DFT results

monoclinic KNaTi₂Te₄ [P2/c] by r2SCAN (remark: the magnetic order is undecided) -> net spin moment 0.25 μ_B/atom